{"compound": "an O vacancy near the interface of Al2O3 on In0.5Ga0.5As(110)", "system": "0.8 Å into the amorphous Al2O3 from interface 2, the lower (110) face of In0.5Ga0.5As against Al2O3, at a site bonded to 2 Al + 1 Ga", "method": "HISS", "remark": "one site in one model; shallow levels aren't counted; includes a wider rearrangement of the stack", "stable charge state across the In0.5Ga0.5As band gap [e]": 0.00}